Calculated properties

Ge_Al (4-fold site) in Al2 Ca1 O6 Si1 in Cc (site fraction 1/8) was studied in DFT-r2SCAN, where its energy of substitution equals 5.72 eV.

Within vdW-DF3-opt2, Si_W (12-fold site) in β-tungsten (site fraction 1/32) (remark: doubtful: it includes the strain energy of another functional's geometry) is found to have an energy of substitution of 0.23 eV.